Calculated properties

| formula | space group | functional | field gradient Vzz (La) [×10²¹ V/m²] | field gradient's asymmetry (La) | quadrupole coupling size (La) [MHz] | highest NQR line (La) [MHz] | field gradient Vzz (Ni) [×10²¹ V/m²] | field gradient's asymmetry (Ni) |
|---|---|---|---|---|---|---|---|---|
| LaMg11Ni | C2/m | r²SCAN | 4.72 | 0.57 | 23.5 | 4.86 | -1.17 | 0.90 |